a regular Hf atom (as a self-trapping site) near the interface of amorphous HfO2 on amorphous SiO2 (0.9 Å into the amorphous HfO2 from interface 2, at a site bonded to 5 O) was studied in r2SCAN (remark: one site in one model; shallow levels aren't counted), where its stable defect charge from VBM to CBM of amorphous HfO2 equals 0.00 e.